Simulation summary

C₃Si₅ [Cmm2]
functional: DFT (LDA)
near-Fermi-level density of states (DOS, window half-width ≈ 0.2 eV): 0.360 states/eV per atom

SnGeSi [C2/m]
functional: SCAN
near-Fermi-level density of states (DOS, window half-width ≈ 0.2 eV): 0.059 states/eV per atom

Al₂Mo₃Nb₃ [Pmm2], uniaxially strained by -0.8% along [100]
functional: DFT-r2SCAN
near-Fermi-level density of states (DOS, window half-width ≈ 0.2 eV): 0.863 states/eV per atom
energy relative to the unstrained structure: 0.996 meV per atom
uniaxial stress (tension positive): -2.366 GPa

C₄Mg₃Ru [Immm]
functional: vdW-DF
near-Fermi-level density of states (DOS, window half-width ≈ 0.2 eV): 0.374 states/eV per atom